Simulation summary

We ran rev-vdW-DF2 on adsorbed Co(CO)3(NO) on CoSi(100) (mixed Co/Si termination, I precoverage 4.3 nm⁻²) (1.17 nm² surface supercell) (remark: the surface itself rearranges; an adsorbed state may be short-lived) and found that its adsorbate net charge from Bader charge analysis is -1.95 e, its work-function difference between the surface with and without the adsorbate is -0.01 eV and its largest harmonic frequency of the adsorbed species is 2037 cm⁻¹.
We ran HSE06 on a-In-Ga-Zn-O (In:Ga:Zn = 3:1:1) containing an O_i defect (where, in charge state 0, a peroxide bond joins an O lying 2.23 and 2.26 Å from two In atoms to an O lying 2.08 Å from In and 2.14 Å from Ga) (remark: a learned potential made the glass; not checked against measurements, and a related check on crystals missed; a single hole may be bound too weakly; one site in one model; includes a lasting rearrangement of the glass) and found that its E_CBM - E(0/-) is -0.15 eV, its E_CBM - E(-/2-) is 1.03 eV and its E(-/2-) - E_VBM is 1.36 eV.
When a ferroelectric Pca2_1 Hf0.5Zr0.5O2(001) film sandwiched between Mo(110) electrodes under short-circuit conditions (8 cation planes thick, ordered alloy, bcc Mo strained to fit the film, abrupt single-domain model, polarization counted from cubic fluorite, with Sc in place of all the outermost cations and 1/2 O removed for each outermost cation at its top interface, at the top electrode) is calculated with PBEsol with a finer k-mesh on r2SCAN+rVV10 geometries (remark: the same calculation in r2SCAN+rVV10 missed its lab check; includes any change in the interface's bonding), the Φ_n(P away from electrode) − Φ_n(P toward electrode) is 1.61 eV.
We ran HSE06 on a pair made of Sn-site Zn and Sn-site Ta (Zn_Sn–Ta_Sn) in cassiterite (tin dioxide) (charge 0, spin 1/2, about Cs symmetry, nucleus: Sn with 6 O at 2.01 to 2.14 Å, 2.14 Å from the atom with the most spin) and found that its Voronoi atomic spin population ρ is -0.006 electrons, its PAW-sphere s spin population of the atom is -0.004 electrons, its integrated p spin density inside the atomic PAW sphere is -0.007 electrons, its atomic d spin population ρ_d (PAW sphere) is -0.002 electrons and its f-orbital spin population in the atom's PAW sphere is 0.001 electrons.
We ran r2SCAN on substitutional Ni on Al sites at the Al3Sc(111)/O-terminated α-quartz SiO2(0001) coincidence interface (substituting for Al 3.0 Å from the interface plane, one solute atom per 0.87 nm², matched at 3:4 surface cells, rotated by 30°, SiO2 strained by 1.7% and 1.7%) (remark: not checked against measurements; an idealized interface, with no sites tried inside the SiO2; the partner has distorted; a lower structure may exist) and found that its segregation energy relative to a substitutional site in bulk Al3Sc (negative = favorable segregation) is -0.17 eV.
When a Rh interstitial (Rh_i) in wurtzite gallium nitride (charge +1, spin 1, about C3v symmetry, nucleus: Ga with 4 N at 1.92 to 1.94 Å, 4.12 Å from the atom with the most spin, mean of 3 alike) is calculated with HSE06 (remark: the isotropic part lacks core polarization), the ⁶⁹Ga isotropic hyperfine coupling is 80.1 MHz and the anisotropic part (A∥ − a_iso)/2 of the ⁶⁹Ga hyperfine interaction is 5.13 MHz.
When the band of the free O-H stretch of weakly hydrogen-bonded OH2 bonded to Y (one mode per cell) at the reacting site after the step Y-O-H* + HfCl4 → Y-O-HfCl3* + HCl (earlier: YCp3 binds at O-H and loses Cp as CpH, then H2O replaces the grafted group's Cp with OH, releasing CpH (twice)) on Q³ α-cristobalite SiO2(101) surface (4.9 SiOH nm⁻²) (1.6 nm² supercell) is calculated with rev-vdW-DF2 (remark: such values missed their lab check in r2SCAN+rVV10; one OH had gained or lost an atom beforehand, which the equation doesn't show; the product may have lower forms), the vibrational frequency in the harmonic approximation is 3653 cm⁻¹.
We ran PBEsol on a 6-atom Sb cluster on bare rutile TiO2(110) (unreacted with the surface) (remark: the same calculation in r2SCAN+rVV10 missed its lab check; depends on the slab's thickness) and found that its flat-lying to heaped or upright conversion energy is -1.05 eV.
When a pair made of Hf-site Sc and O-site F (Sc_Hf–F_O) in HfO2 (hafnium oxide) (Pca2_1) (charge -1, spin 1/2, on the O site with 3 Hf at a mean 2.10 Å, about C1 symmetry, nucleus: Hf with 7 O at 2.05 to 2.23 Å, 3.41 Å from the atom with the most spin) is calculated with r2SCAN on HSE06 geometries (remark: this charge is never the stable one; the electron may be partly the host's own), the Voronoi atomic spin population ρ is 0.022 electrons.
We ran rev-vdW-DF2 on the S adatom on the mixed Al/Ru-terminated RuAl(110) surface (S at its most stable site, 1.3 atoms/nm²) and found that its maximum host-atom displacement Δr_max is 0.12 Å and its E_strain(host) is 0.14 eV.
When a Ga atom (bonded to 4 O; 3.20 Å from the defect) at an O vacancy holding one H (charge -1; as H on metal; the missing O was bonded to 3 In and 1 Ga; nearest metals Ga at 1.7 Å, In at 1.9 Å, In at 2.4 Å, In at 2.5 Å and In at 3.6 Å) in amorphous InGaO_x (In/Ga = 3/1) is calculated with LAK on r2SCAN geometries (remark: such values missed their lab check; a learned potential made the glass; it may ionize in a larger cell; metals trap two of the electrons, and in HSE06 such forms are almost never as stable as charge +1; the sign means little, as η is near 1), the ⁷¹Ga C_Q is -19.7 MHz.
We ran HSE06 on r2SCAN geometries on interstitial H at the perfect screw dislocation in InP (F-43m) (Burgers vector 1/2⟨110⟩, line along ⟨110⟩, core structure: glide set, reconstructed with a double period, one defect per 16.7 Å of line) (remark: not checked against measurements) and found that its ground-state charge of the core-segregated defect with E_F at the middle of the band gap is 1 e, its most stable charge state in the bulk with the Fermi level at mid-gap is 1 e, its charge transition level ε(+1/-1) at the dislocation core, relative to the bulk VBM is 1.04 eV and its +1/-1 charge-state transition energy in the bulk crystal, away from the dislocation, referenced to the bulk valence band edge is 1.33 eV.
When tetragonal (P42/nmc) HfO2:Mg with Mg at a cation-site fraction of 6.25% and compensating V_O at an O-site fraction of 3.12% (film constrained in plane to the (001) net of the polar phase, biaxially strained by -2%, own lowest-energy orientation, alloy modeled by one Hf30Mg2O62 SQS) is calculated with HSE06 on r2SCAN+rVV10 geometries (remark: the same calculation in r2SCAN+rVV10 missed its lab check; the tetragonal cell is distorted, and is tetragonal only on average), the energy relative to the polar orthorhombic Pca2_1 film is -3.1 meV per formula unit.
We ran harmonic transition-state theory on r2SCAN+rVV10//rev-vdW-DF2 on *Ir(CH2CHCH2)(CO)3 → *Ir(CH2CHCH2)(CO)2 + *CO on Ir(211) (CO precoverage 7.7 nm⁻²) (1.82 nm² surface supercell) (remark: the same calculation in rev-vdW-DF2 missed its lab check on clean surfaces' barriers; an adsorbed state may be short-lived; it may split as it lands; may be too fast, as any rise to the separated fragments isn't counted) and found that its base-10 logarithm of the forward reaction rate constant in s⁻¹ at 200 °C is 12.3, its base-10 logarithm of the forward reaction rate constant in s⁻¹ at 300 °C is 12.4 and its base-10 logarithm of the forward reaction rate constant in s⁻¹ at 400 °C is 12.5.
We ran PBEsol on Bi_6 on bare Ge(100)-p(2×2) with tilted (buckled) dimers (best structure from the search, no reaction with the substrate) (remark: the same calculation in r2SCAN+rVV10 missed its lab check; may include a change of the surface itself) and found that its cluster binding energy per atom vs. separated adatoms on the surface (positive = bound) is 0.62 eV and its ΔE for detaching one adatom to infinite separation on the surface is 1.31 eV.
We ran ωB97M-V/SMD//B3LYP-D4 on the aqueous cleavage of the Si-N bond of SiF3-NHCH3 (a cluster model of SiCN) by H3PO4 (3 further explicit waters, etchant at 1 mol/L, associative path) (remark: this method missed its lab check; no saddle was found, so a constrained structure stands in for it) and found that its first transition-state free energy referenced to the reactants at infinite separation (silicon–oxygen bond formation, 25 °C) is 34.1 kJ mol⁻¹.
When F-site As (As_F) in rhombohedral yttrium oxyfluoride (R-3m) is calculated with DD-RSH-CAM (remark: an unsure finite-size correction; the host's gap may be too wide), the E(6+/4+) - E_VBM is 3.19 eV and the E_CBM - E(6+/4+) is 5.34 eV.
We ran HSE06 ΔSCF on r2SCAN+rVV10 geometries on a Br atom (in Br3Sn; bonded to Sn, and to Zn of the surface; one of 2 alike) of the adsorbed product of the step O-H* + SnBr4 → O-SnBr3* + HBr on hydroxyl-covered wurtzite-type ZnO(0001) bearing 5.6 bridge-bonded OH groups per square nanometer (coverage 0.92 × 10¹⁴ cm⁻²) (remark: its lab check passed, but had no case like this; the slab has an unscreened polarization field; the slab's own field lowers the top's lines by roughly 0.2 eV against the substrate's; the product may have lower forms) and found that its Br 3d5/2 BE (vs. E_vac of the adsorbate-free surface, one-point calibration to experiment) is 72.16 eV.
We ran HSE06 on r2SCAN geometries on an In atom (bonded to 6 O at 2.11 to 2.38 Å) in amorphous InGaO_x (In/Ga = 2/1) (melt-quench model no. 7, without defects) (remark: such values missed their lab check, which had only other elements; a learned potential made the glass) and found that its ¹¹⁵In C_Q is 290 MHz.
We ran ωB97X-D3(BJ) on the product complex of the gas-phase silylation Sc(Me-amd)3 + SiH4 → Sc(Me-amd)2(SiH3) + HMe-amd (singlet; HMe-amd: N,N'-dimethylacetamidine, Me-amd: N,N'-dimethylacetamidinate) and found that its entropy with respect to the infinitely separated reactants (298 K, 1 bar) is -139.0 J/(mol K) and its Hirshfeld charge of the first reactant fragment is 0.28 e.
We ran r2SCAN on HSE06 geometries on a pair made of Zn-site Li and Ga on the Zn site (Li_Zn–Ga_Zn) in InGaZnO4 (IGZO) (P2/m) (Ga and Zn ordered in rows, charge +1, spin 1/2, about C1 symmetry, nucleus: Ga with 5 O at 1.87 to 2.12 Å, 1.92 Å from the atom with the most spin) (remark: the sign means little, as η is near 1) and found that its C_Q(⁶⁹Ga) is 10.4 MHz.
When the recoil ejection of F from the surface of clean TiN(100) after replacing N with 3 F at 1.4 nm⁻² (single trajectory, F bonded to 5 Ti atoms of the slab and 2.01 Å lower than the highest atom, given 9.946 eV of kinetic energy along the outward normal, 0.71 nm² supercell, T = 0 K) is calculated with r2SCAN molecular dynamics, the F height change z(5.41 fs) − z(0) is 0.54 Å, the F height change z(11.08 fs) − z(0) is 1.08 Å, the F height change z(16.33 fs) − z(0) is 1.52 Å, the F height change z(23.67 fs) − z(0) is 2.05 Å, the F height change z(32.08 fs) − z(0) is 2.59 Å and the F height change z(39.88 fs) − z(0) is 3.03 Å.
When the adsorbed product of the step O-H* + RuCp2 → O-Ru(C5H5)* + CpH on hydroxyl-covered (0001) face of alpha-Al2O3 bearing 15.3 bridged OH groups per square nanometre (coverage 0.73 × 10¹⁴ cm⁻²) is calculated with r2SCAN on r2SCAN+rVV10 geometries (remark: the product may have lower forms), the ΔVL on adsorption with respect to the adsorbate-free substrate is 0.33 eV.
We ran RPBE//r2SCAN+rVV10 on the removal of one surface atom as SH(g) on monolayer MoS2 with 2.9 H per nm² adsorbed (surface unit cell of 1.40 nm²) (remark: not checked against measurements; a rebuilt layer, which a real surface needn't reach; an upper bound) and found that its removal energy at the easiest site found, with any ligands taken from the surface is 0.32 eV.